First-principles data

crystal  system  method  remark  N-N distance in the transition state (breaking bond) [Å]  magnitude of the transition state's imaginary frequency (rigid slab) [cm-1]  net Bader charge on the adsorbate in the transition state [e]  zero-point correction to the forward barrier [eV]
NH$_2$N(ads) → NH$_2$(ads) + N(ads) on the Cu(111) surface  -  rev-vdW-DF2  -  2.19  259  -0.97  -0.07
reaction N2* → 2 N* on N/Ti-terminated TiN(100)  -  rev-vdW-DF2  a much lower path may exist  2.04  362  -1.46  -0.05
N$_2$H$_4$* dissociation to 2 NH$_2$* on the Rh(111) surface covered with 7.9 NH per nm²  in-plane cell area 1.01 nm²  rev-vdW-DF2  the barrier may be too high, as the path starts above the reactants' lowest state; the layer rearranges into a higher form than its reference, and a lower one may exist  1.86  359  -0.08  -0.10
reaction N2* → 2 N* on Si-terminated CoSi2(111) precovered with 16.1 Si per nm²  in-plane cell area 1.12 nm²  rev-vdW-DF2  the surface itself rearranges  1.89  408  -3.40  0.00
N-N bond scission in adsorbed N$_2$ to give 2 N* on Mo(110) precovered by 16.9 Si nm⁻²  in-plane cell area 1.12 nm²  rev-vdW-DF2  the barrier may be too high, as the path starts above the reactants' lowest state; a lower path, on which other bonds change too, may exist  1.98  462  -3.22  0.00
the reaction NHNH* → 2 NH* on Mo/N-terminated β-Mo2N(001)  -  rev-vdW-DF2  -  2.10  421  -1.31  -0.14
N$_2$* decomposition into 2 N* over N-covered, Si-terminated tetragonal MoSi$_2$(112) (9.7 N/nm² before reaction)  in-plane cell area 1.24 nm²  rev-vdW-DF2  the layer has a lower arrangement that the search missed; the surface itself rearranges; may include a further rebuilding of the surface  1.78  646  -2.95  0.00
N$_2$H$_4$* dissociation to 2 NH$_2$* on Ru(0001) pre-covered with 11.8 O atoms/nm²  in-plane cell area 1.02 nm²  rev-vdW-DF2  the layer rearranges into a higher form than its reference, and a lower one may exist  2.28  116  -0.17  -0.15